First-principles data

Crystal & Symmetry & System & Theory & Remark & Result & expt. \\
\hline
MnCoSSe & - & sheet & GGA-PBEsol & - & mean distance to the nearest neighbour 2.183 Å; height between the outermost atoms 2.594 Å; lattice constant a 3.587 Å; lattice constant b 3.609 Å; mean distance from the Co site to its 8 nearest neighbours 2.382 Å & - \\
ScAg2Cd & Fm-3m, No. 225 & - & PET-OMAD-S (machine-learned potential) & - & volume 18.4 Å³/atom & - \\
ordered Sn0.5Ge0.4Si0.1 & Cm, No. 8 & uniaxial strain ∥ [010]: +1% & revTPSS & - & volume 28.5 Å³/atom & - \\
Al2NP & P3m1, No. 156 & external pressure of 3 GPa & PET-OMAD-S (machine-learned potential) & - & volume 14.6 Å³/atom & - \\
Sb2Se2Te & - & sheet & GGA-PBEsol & - & mean in-plane Young's modulus of the sheet 60.71 N/m & - \\
ThNi2 & Fd-3m, No. 227 & - & SevenNet-0 (machine-learned potential) & - & bulk modulus 126 GPa & - \\
PbHg4S5 & Imm2, No. 44 & (100) in-plane biaxial strain of +2%, no out-of-plane cell relaxation & GGA-PBE & - & mean distance to the nearest neighbour 2.649 Å; shortest distance from S to its first shell of neighbours 2.610 Å; longest distance from S to its first shell of neighbours 2.957 Å & - \\
Y3TiN4 & Pm-3m, No. 221 & - & SevenNet-l3i5 (machine-learned potential) & without LO-TO splitting & highest zone-center phonon 465 cm-1 & - \\
willemite-II Si3N4 & - & external pressure of 16 GPa & PW91 & - & calculated band gap 4.18 eV & Si3N4 (amorphous) at ambient pressure: band gap = 5.0 eV (stoichiometric) \\
KLi3H8N4 & I-4, No. 82 & - & PET-OMAD-S (machine-learned potential) & - & elastic constant C44 1.49 GPa; Poisson's ratio (Hill average) 0.339 & - \\
NaLiFe2F6 & Amm2 & +1% uniaxial strain along [100] & GGA-PBEsol & - & lattice constant a 7.474 Å; lattice constant b 2.825 Å; lattice constant c 10.14 Å; density 3.964 g/cm³; mean distance to the nearest neighbour 2.075 Å; shortest distance from F to its first shell of neighbours 2.028 Å & - \\
In4TeSeS2 & P3m1, No. 156 & - & DFT-LDA & doubtful: the gap is so narrow that the bands may be crossed or inverted & calculated band gap 0.09 eV & - \\
CoPtNi2Al4 & I4/mmm & -1% biaxial strain in the (001) plane & GGA-PBE & - & magnetic moment 0.12 μB/atom & - \\
HfTi3O8 & Immm & +3.6% biaxial strain in the (001) plane, other dimensions held & GGA-PBE & - & hole mass (harmonic mean over directions) 2.613 m_e; energy relative to the unstrained cell 47.78 meV/atom; mean in-plane stress, positive in tension 17.78 GPa & - \\
ordered WSe1.5Te0.5 & P3m1, No. 156 & uniaxial strain ∥ [11-20]: -2% & rev-vdW-DF2 & - & mean transverse strain 0.357 % & - \\
IrAu & Pm-3m, No. 221 & - & GGA-PBEsol & - & volume 15.7 Å³/atom & - \\
CdTe5 & Pmna, No. 53 & uniaxial strain ∥ [010]: +0.5% & PBE+D3(BJ) & - & longest distance from Cd to its first shell of neighbours 3.075 Å; mean transverse strain -0.160 % & - \\
ZrTa3Si4 & Pmm2, No. 25 & - & PET-OMat-S (machine-learned potential) & - & volume 16.7 Å³/atom & - \\
LuSc3Ga2Al2O12 & R3, No. 146 & uniaxial strain ∥ [0001]: +1.2% & GGA-PBEsol & doubtful: it includes the strain energy of another functional's geometry & energy relative to the unstrained cell 3.428 meV/atom & - \\
PbHfO3 & I4/m, No. 87 & - & PBEsol+U & - & electron effective mass 0.39 m_e & - \\
TlBiSSe & P4/mmm & - & SevenNet-l3i5 (machine-learned potential) & without LO-TO splitting & highest zone-center phonon 138 cm-1 & - \\
W3Mo5N8 & Cm & - & r2SCAN meta-GGA & - & density of states within about 0.4 eV of the Fermi level 0.348 states/eV per atom & - \\
Na2AuAlCl6 & P4/mmm, No. 123 & - & GGA-PBE & doubtful & density of states within about 0.2 eV of the Fermi level 0.061 states/eV per atom & - \\
ordered Hf0.6Zr0.4O2 & I4/mmm, No. 139 & (001) biaxial strain, ε = -1.5% & r2SCAN meta-GGA & - & strain normal to the (001) plane 0.565 % & - \\
TaNb2CN2 & Cm & - & SevenNet-l3i5 (machine-learned potential) & - & shear modulus (Hill average) 157.6 GPa; Young's modulus (Hill average) 401.1 GPa; Poisson's ratio (Hill average) 0.272; longitudinal speed of sound in a polycrystal 7.094 km/s; transverse speed of sound in a polycrystal 3.967 km/s; elastic Debye temperature 586.9 K & - \\
TiRuO4 & P21/c & +3% biaxial strain in the (010) plane & GGA-PBE & - & longest distance from O to its first shell of neighbours 2.125 Å; strain normal to the (010) plane -2.662 % & - \\
TiNb3O8 & Immm & -1% biaxial strain in the (001) plane & r2SCAN meta-GGA & - & density of states within about 0.4 eV of the Fermi level 0.316 states/eV per atom; energy relative to the unstrained cell 4.496 meV/atom; mean in-plane stress, positive in tension -6.156 GPa & - \\
IrCoNiAl3 & P3m1, No. 156 & - & GGA-PBEsol & - & density of states within about 0.2 eV of the Fermi level 0.644 states/eV per atom; spin polarisation near the Fermi level -8.04 %; largest spin moment on one atom 0.351 μB & - \\
TiHfSi & P6_3/mmc, No. 194 & - & GGA-PBEsol & - & formation energy -0.63 eV/atom & - \\
Na3Bi2 & C2/c, No. 15 & - & r2SCAN meta-GGA & doubtful: it includes the strain energy of another functional's geometry & formation energy -0.42 eV/atom & - \\
HgZnS2 & P3m1 & P3m1 order with 12% unlike pairs & Stillinger-Weber (force field) & - & energy relative to the P3m1 order with 25% unlike pairs 0.216 meV/atom & - \\
MnFePtNi & Pmmm, No. 47 & - & MACE-MPA-0 (machine-learned potential) & - & shear modulus (Hill average) 89.67 GPa; Young's modulus (Hill average) 231.2 GPa; Poisson's ratio (Hill average) 0.289; longitudinal speed of sound in a polycrystal 5.119 km/s; transverse speed of sound in a polycrystal 2.787 km/s; elastic Debye temperature 392.6 K & - \\